Simulation summary

ordered CoPSe$_{0.25}$S$_{0.75}$ in No. 146, +2.4% equibiaxial strain in (10$\bar{1}$0), other strain components zero by GGA-PBEsol (remark: without LO-TO splitting) -> highest Γ-point phonon frequency 440 cm^-1
Bi$_2$S$_2$Te in No. 12, uniaxial [100] strain of +1.5% by rVV10 (remark: doubtful: it relaxed to a cell whose proportions differ from the given one's by over 8%) -> energy difference ΔE with respect to the unstrained lattice 1.072 meV per atom, axial stress under uniaxial loading (tensile positive) 0.778 GPa
ZrPd2Zn in I4/mmm by MACE-MPA-0 (machine-learned potential) -> cell volume per atom 16.5 Å³/atom
PdNO2F6 in Cmmm, at 1.5 GPa by PBEsol+SOC -> net magnetization 0.10 Bohr magnetons per atom
ScZr$_2$Ge$_6$ in No. 191 by LAK -> DOS near E$_F$ (about ±0.2 eV) 0.507 states/eV per atom
Ba$_3$BiO in No. 221 by DFT-LDA -> cell volume per atom 30.4 Å³/atom
BaAl$_2$Te$_4$ in No. 97 by r²SCAN -> calculated E$_g$ (direct) 2.111 eV
ScAl$_5$N$_6$ in No. 156, +3% (0001) biaxial strain by r²SCAN -> unit-cell parameter a 3.257 Å, cell length c 14.94 Å, mass per unit volume 3.192 g/cm3, average nearest-neighbor distance 1.913 Å, shortest center-to-vertex distance in the Al coordination polyhedron 1.885 Å, maximum distance from Al to its first-shell neighbors 1.953 Å
Li2AgAuTiS4 in I222 by HSE (remark: doubtful: it includes the strain energy of another functional's geometry) -> ΔE$_{mix}$ vs. I$\bar{4}$2m Li$_2$Ag$_2$TiS$_4$ and I$\bar{4}$2m Li$_2$Au$_2$TiS$_4$ -0.668 meV per atom
LiS$_8$ in No. 5 by HSE -> calculated electronic band gap 0.00 eV
Ru4C2SSe in P-6m2 by r2SCAN+SOC -> formation energy per atom 0.27 eV per atom
ordered K$_{0.25}$Rb$_{0.75}$HPo in No. 44 by r²SCAN -> DOS near E$_F$ (about ±0.4 eV) 0.424 states/eV per atom
V$_3$N in No. 182 by MS-B86bl -> DOS near E$_F$ (about ±0.2 eV) 1.114 states/eV per atom
In$_3$GaN$_3$Sb in No. 6 by PET-MAD-S 1.6 (machine-learned potential) -> cell volume per atom 18.8 Å³/atom
VAg$_4$ in No. 12 by HSE -> formation energy per atom 0.07 eV per atom
NaIrF$_6$ in No. 148 by r²SCAN (remark: without LO-TO splitting) -> highest Γ-point phonon frequency 669 cm^-1